{"formula": "Rh(111) surface, no adsorbates or surface termination groups", "case": "reaction SiMe3* → SiMe2* + Me* (further dissociation; following SiMe3(NMe2) → SiMe3* + NMe2*; the grafted Si is bonded to one Rh of the surface), surface cell area 0.99 nm²", "xc": "transition-state theory on r²SCAN+rVV10", "remark": "not checked against measurements; r2SCAN+rVV10's magnetism here may be an artefact", "log10 of the rate constant of crossing the barrier in s⁻¹ (100 °C)": 11.1, "log10 of the rate constant of crossing the barrier in s⁻¹ (200 °C)": 11.3, "log10 of the rate constant of crossing the barrier in s⁻¹ (300 °C)": 11.5, "log10 of the rate constant of crossing the barrier in s⁻¹ (400 °C)": 11.6}
{"formula": "TiCl4 adsorbed on Al-terminated γ-TiAl(110) precovered with 6.6 C2H5 per nm²", "case": "1.37 nm² cell", "xc": "rev-vdW-DF2", "remark": "this method missed its lab check on clean surfaces; the surface itself rearranges; the program warned about an electronic state; an adsorbed state may be short-lived; may include a further rebuilding of the surface; it binds differently on the clean surface", "change in adsorption energy from the clean surface (positive if weaker) [eV]": 1.89}
{"formula": "gaseous Rh(GeH2Cl)Cl2", "xc": "ωB97X-D3(BJ)", "dipole moment [D]": 1.63}
{"formula": "Mo(110)-(2×1)-O (θ = 1/2, 3-fold hollow sites)", "case": "C atom (in C13H17HfO; bonded to 3 H and C; 4.8 Å above the adsorbate-free surface's top heavy atom) of reacted Hf(MeCp)2Me(OMe) (split into C13H17HfO (on Mo and O) and CH3 (on Mo)), coverage 0.55 × 10¹⁴ cm⁻²", "xc": "r²SCAN+rVV10", "remark": "other products may be lower", "bond length C-H [Å]": 1.09, "bond length C-C [Å]": 1.49}
{"formula": "ionizing electron–Cr(CO)4(NH3) collision producing Cr(CO)3(NH3) + CO⁺ + 2e in the gas phase", "xc": "PBE0-D3(BJ)//ωB97X-D3(BJ)", "remark": "not checked against measurements", "thermochemical threshold energy at 0 K [eV]": 15.61}
{"formula": "ordered In0.25Al0.75P", "sg": "P-43m", "case": "Ni at an interstitial site, ordered alloy, at the chemical-potential limit that minimizes the defect formation energy, μ_Ni = -0.47 eV referenced to the element", "xc": "r²SCAN with HSE06 band edges", "remark": "a lower state may be missing; the defect may not keep this charge in a larger cell; not checked against measurements", "formation energy with Fermi level at valence band top (charge -1) [eV]": 4.30}
{"formula": "clean Si(001)-(2×1) surface", "case": "reaction GeH3SiH3(g) → GeH2SiH3* + H* (dissociative adsorption) at facing atoms of two dimer rows (bare Si and bare Si), 2.36 nm² surface cell", "xc": "r²SCAN+rVV10", "remark": "not checked against measurements", "adsorption energy before reaction (negative if bound) [eV]": -0.74}
{"formula": "amorphous oxide with a metal composition of In:Ga:Zn = 10:1:1", "case": "O atom (bonded to 2 In, 1 Ga and 1 Zn; 3.11 Å from the defect) at an O vacancy holding two H (charge 0; as two H on metals; the missing O was bonded to 3 In and 1 Ga; nearest metals Ga at 1.8 Å, In at 2.3 Å, In at 2.4 Å, In at 2.5 Å and In at 3.6 Å)", "xc": "HSE06 on r²SCAN geometries", "remark": "such values missed their lab check; a learned potential made the glass; includes a lasting rearrangement of the glass", "quadrupole coupling C_Q of ¹⁷O [MHz]": -2.92}